* baddeleyite (ZrO2), osmium dopant on a zirconium site (Os_Zr), charge +1, spin 3/2, about C1 symmetry, nucleus: Zr with 7 O at 2.04 to 2.35 Å, 3.38 Å from the atom with the most spin: HSE06 hybrid DFT (remark: hardly checked against measurements for such a metal; the isotropic part is numerically unsure by about 3 MHz; the isotropic part lacks core polarization) isotropic hyperfine parameter a for zirconium-91 -5.65 MHz